crystal & case & functional & remark & thermodynamic transition level ε(+1/-1) relative to the valence band maximum of amorphous In$_{2}$O$_{3}$ [eV] \\
\hline
near-interface In_Hf in an a-HfO$_{2}$/a-In$_{2}$O$_{3}$ stack & within a-HfO$_{2}$, 5.4 Å beyond interface 1, first shell of 7 O & HISS & one site in one model; includes a wider rearrangement of the stack; involves a charge at which the stack's own anions bond to each other; the same calculation in HSE06 missed its lab check & 1.57 \\